DFT results

Ba2BiNbO6 in P4/mmm; SCAN; D(E) averaged from about 0.2 eV below to about 0.2 eV above EF: 0.118 states/eV per atom
GaAlNAs in Pmm2, +1.5% uniaxial strain along [100]; LDA (remark: doubtful); D(E) averaged from about 0.2 eV below to about 0.2 eV above EF: 0.153 states/eV per atom
CoPd in P3m1; PBEsol; D(E) averaged from about 0.2 eV below to about 0.2 eV above EF: 1.061 states/eV per atom; spin polarization near the Fermi level: -69.87 %; maximum site-projected spin moment: 1.993 μ_B [measured: CoPd (phase not stated): ordered moment = 2 μB (for Co, neutron diffraction)]
Co2Ni3Cu2 in Cm, -0.8% uniaxial strain along [001]; PBEsol; D(E) averaged from about 0.2 eV below to about 0.2 eV above EF: 1.105 states/eV per atom; spin polarization near the Fermi level: -68.00 %; maximum site-projected spin moment: 1.663 μ_B; strain energy per atom: 0.368 meV/atom; uniaxial stress (+ tensile, − compressive): -1.401 GPa
FeBiI in Pmn21; PBE (remark: doubtful: the average over energy may be far from the value at the Fermi level itself, and can even change the other way); D(E) averaged from about 0.2 eV below to about 0.2 eV above EF: 0.587 states/eV per atom; spin polarization near the Fermi level: -43.12 %
InBP2 in R3m, +1% biaxial strain in the (0001) plane; LDA; D(E) averaged from about 0.2 eV below to about 0.2 eV above EF: 0.070 states/eV per atom; strain energy per atom: 1.420 meV/atom; average in-plane stress (tensile positive): 1.454 GPa
CuO in P42/mmc, at 8 GPa; PBE; D(E) averaged from about 0.2 eV below to about 0.2 eV above EF: 0.556 states/eV per atom; average Fermi velocity: 2.996 10⁵ m/s
B2 IrAl in Pm-3m, at 5 GPa; AM05; D(E) averaged from about 0.2 eV below to about 0.2 eV above EF: 0.252 states/eV per atom; average Fermi velocity: 4.753 10⁵ m/s
GaSb3As4 in R3m, on the lattice of GaAl3As4; PBEsol; D(E) averaged from about 0.2 eV below to about 0.2 eV above EF: 0.368 states/eV per atom
Rb2Bi3 in Fmmm; r2SCAN; D(E) averaged from about 0.2 eV below to about 0.2 eV above EF: 0.139 states/eV per atom
Co6PtNi in P-6m2, -1% uniaxial strain along [11-20]; PBEsol; D(E) averaged from about 0.2 eV below to about 0.2 eV above EF: 0.703 states/eV per atom; spin polarization near the Fermi level: -51.70 %; maximum site-projected spin moment: 1.677 μ_B; strain energy per atom: 1.106 meV/atom; uniaxial stress (+ tensile, − compressive): -3.276 GPa
Cs2WTlF6 in Fm-3m, on the lattice of Rb2WTlF6; PBEsol; D(E) averaged from about 0.2 eV below to about 0.2 eV above EF: 1.612 states/eV per atom
MoReS2Se2, two-dimensional crystal, +3% uniaxial strain in its plane, at right angles to a shortest lattice vector; rSCAN; D(E) averaged from about 0.2 eV below to about 0.2 eV above EF: 0.457 states/eV per atom
Sr2Pd2In in C2/c, +3% biaxial strain in the (100) plane; LDA; D(E) averaged from about 0.2 eV below to about 0.2 eV above EF: 0.465 states/eV per atom
Zr3Nb2N5 in R-3m, at 3 GPa; LDA; D(E) averaged from about 0.2 eV below to about 0.2 eV above EF: 0.347 states/eV per atom
VNbO4 in Cmmm, +1% biaxial strain in the (010) plane; PBE; D(E) averaged from about 0.2 eV below to about 0.2 eV above EF: 0.577 states/eV per atom; spin polarization near the Fermi level: 84.23 %; maximum site-projected spin moment: 1.537 μ_B